DFT-HSE06 predicts that Rb2ThB2O6 [R-3m] has a calculated minimum direct band gap of 5.70 eV, a calculated E_gap with SO coupling of 5.70 eV and a calculated spin-orbit-corrected direct band-gap energy of 5.70 eV.

r²SCAN+rVV10 predicts that Fr3BAs2 [C2/c] has a volume of 40.3 A^3/atom.

DFT-r2SCAN gives IrRh4Mo [Cmmm] a width of the hyperbolic region of 0.00 eV and a ⟨ε2^inter⟩ (800–2500 nm) of 102.

DFT-r2SCAN predicts that Ga7MgLa2 [P-4m2] has a bare plasma frequency ωpl of 4.19 eV, a root-mean-square Fermi velocity of 5.32 ×10⁵ m/s, a λ × ρ0 of 16.8 ×10⁻¹⁶ Ω m², a minimum plasma frequency of 4.10 eV, a plasma frequency along the direction where it is highest of 4.22 eV and a best-axis ρλ of 15.4 ×10⁻¹⁶ Ω m².

DFT-r2SCAN predicts that HfMgN2 [Pnma] has a Bader partial charge averaged over Mg sites of 1.71 e, a Bader partial charge averaged over Hf sites of 2.35 e and a Bader partial charge averaged over N sites of -2.03 e.

r²SCAN+rVV10 gives BiBaSe3 [P212121] an energy offset between the first and second valence bands of 0.00 eV.

DFT-HSE06 gives AgKPO4 [Pna21] a calculated minimum direct band gap of 1.76 eV.

r²SCAN+U gives FeB2O4 [P-1] a critical temperature for antiferromagnetic order of 34 K, a T_MFA of 92 K, an asymptotic Curie temperature of -64 K, an energy span of the magnon dispersion of 13 meV, a fastest spin-wave speed of 3.4 km s⁻¹ and a slowest magnon speed of 1.3 km s⁻¹.